{"compound": "W2MoSiC4", "space_group": "P3m1", "system": "point defect Si_Mo[0], 32-site supercell", "method": "PBEsol+DMFT", "largest lasting moment of a d shell in the paramagnet [μB]": 0.214, "largest instantaneous moment of a d shell [μB]": 1.747}